First-principles data

C5H4N2O2 [P21/m] (at 1 GPa) was studied in MS0 (remark: doubtful), where its effective mass of electrons equals 2.88 m_e.

Within HSE06, cubic Sr2BiTaO6 [Fm-3m] (using the Ba2BiTaO6 cell parameters) is found to have an effective mass of electrons of 0.56 m_e.

Within PBEsol, trigonal NaLiSnF6 [P312] is found to have an effective mass of electrons of 0.72 m_e.

Within MN15-L, RbBaRhF6 [F-43m] is found to have an effective mass of electrons of 1.40 m_e.

rhombohedral CdNiC2O6 [R-3] was studied in r2SCAN (remark: doubtful), where its effective mass of electrons equals 6.62 m_e.

Within HSE06, LiTiIrSn [F-43m] (remark: doubtful) is found to have an effective mass of electrons of 1.45 m_e.

monoclinic Al2Se3S2 [Cm] (using the In2Se3S2 cell parameters) was studied in rev-vdW-DF2, where its effective mass of electrons equals 0.27 m_e.

Within PBEsol, MgTiGe2O7 [C2] (remark: doubtful) is found to have an effective mass of electrons of 2.04 m_e.

LiBSe2 [I-42d] (-1% uniaxial strain along [001]) was studied in r2SCAN, where its effective mass of electrons equals 0.40 m_e.

Within LDA, vacancy-ordered double perovskite Rb2PtCl6 [Fm-3m] is found to have an effective mass of electrons of 0.69 m_e.

cubic Cs2PbHgCl6 [Fm-3m] was studied in r2SCAN, where its effective mass of electrons equals 0.29 m_e.

triclinic C10HgMn2O10 [P-1] (external pressure of 3 GPa) was studied in r2SCAN (remark: doubtful), where its effective mass of electrons equals 2.27 m_e.

tetragonal KCuSe [P4/nmm] was studied in PBEsol (remark: doubtful: the gap is so narrow that the bands may be inverted), where its effective mass of electrons equals 0.09 m_e.

monoclinic H4MnO2Cl2 [C2/m] (uniaxially strained by -3% along [001]) was studied in mBJ (remark: not the ground state; doubtful: the differences between the cells may be largely numerical noise or rounding), where its effective mass of electrons equals 2.43 m_e.

Within LDA, Sn2SeTe [Cm] (on the lattice of Pb2SeTe) (remark: doubtful: the gap is so narrow that the bands may be inverted) is found to have an effective mass of electrons of 0.17 m_e.

LiRhSi2O6 [R3] was studied in PBEsol, where its effective mass of electrons equals 2.23 m_e.

trigonal NaLiZnTe2 [P3m1] (+1.5% (0001) biaxial strain) was studied in PBEsol, where its effective mass of electrons equals 0.11 m_e.

rhombohedral COS [R3m] was studied in LDA, where its effective mass of electrons equals 1.26 m_e.

Within PBEsol, rhombohedral ordered ZnGa1.5Al0.5O4 [R-3m] is found to have an effective mass of electrons of 0.26 m_e.

Within MS0, tetragonal Sr3Al2O6 [I4/mmm] (+2.4% (100) biaxial strain) is found to have an effective mass of electrons of 0.57 m_e.

Within r2SCAN, orthorhombic ordered In0.75Ga0.25P [Amm2] (+2.25% (001) biaxial strain) is found to have an effective mass of electrons of 0.08 m_e.

tetragonal Tl2CdGeO4 [I-4] was studied in LDA (remark: doubtful), where its effective mass of electrons equals 0.75 m_e.

B-type Y2O3 (external pressure of 5 GPa) was studied in PBEsol, where its effective mass of electrons equals 1.08 m_e.

cubic Li3GaN2 [Ia-3] was studied in r2SCAN+D3(BJ), where its effective mass of electrons equals 0.34 m_e.